DFT results

low-density non-crystalline InGaZnO4 (mass density 4.75 g/cm³), In atom (bonded to 5 O and 1 H; to 6 O without the defect; 1.84 Å from the defect) at an O vacancy holding one H (charge -1; as H on metal; the missing O was bonded to 2 In and 1 Zn; nearest metals Zn at 1.8 Å, In at 2.3 Å, In at 2.3 Å, Ga at 3.2 Å and Ga at 3.7 Å) by LAK on r2SCAN geometries (remark: such values missed their lab check, which had only other elements; a learned potential made the glass; metals trap two of the electrons, and in HSE06 such forms are almost never as stable as charge +1) => quadrupole coupling C_Q of ¹¹⁵In 319 MHz